Simulation summary

- tetragonal MgY8S4(101) surface (space group No. 87), 11.0 Å thick film: HSE06 (remark: doubtful: it includes the strain energy of another functional's geometry) surface energy γ 1.17 J/m^2
- SrZnGa2 (space group Cmcm), (010) surface, 10.6 Å film: PET-OMAD-S (machine-learned potential) surface energy γ 0.58 J/m^2
- hexagonal ScAuGa(11-20) surface (space group No. 194), 8.8 Å thick film: r²SCAN surface energy γ 1.56 J/m^2
- monoclinic Y3RhNi(010) surface (space group No. 11), 3.9 Å thick film: r²SCAN+rVV10 surface energy γ 1.19 J/m^2
- orthorhombic GdRu2B2(010) surface (space group No. 70), 8.9 Å thick film: HSE06 (remark: doubtful: it includes the strain energy of another functional's geometry) surface energy γ 2.18 J/m^2
- orthorhombic WTi2VO8(100) surface (space group No. 65), 9.8 Å thick film: r²SCAN+D3(BJ) (remark: not the ground state) surface energy γ 1.22 J/m^2
- rhombohedral Ba2Pt6AlP(11-20) surface (space group No. 166), 6.5 Å thick film: HSE06 (remark: doubtful: it includes the strain energy of another functional's geometry) surface energy γ 1.06 J/m^2
- tetragonal YScN2(110) surface (space group No. 141), 9.9 Å thick film: GGA-PBEsol surface energy γ 2.27 J/m^2
- monoclinic Cu2CdSiS3Se(010) surface (space group No. 8), 3.9 Å thick film: LDA (remark: doubtful: it includes the strain energy of another functional's geometry) surface energy γ 0.72 J/m^2
- monoclinic Li3OsO4(010) surface (space group No. 12), 5.8 Å thick film: HSE06 (remark: not the ground state; doubtful: it includes the strain energy of another functional's geometry) surface energy γ 1.01 J/m^2
- MnP-type IrSi (space group Pnma), (010) surface, 4.9 Å film: GGA-PBEsol surface energy γ 2.23 J/m^2
- tetragonal ScZr2Zn5(100) surface (space group No. 139), 11.1 Å thick film: HSE06 (remark: doubtful: it includes the strain energy of another functional's geometry) surface energy γ 1.58 J/m^2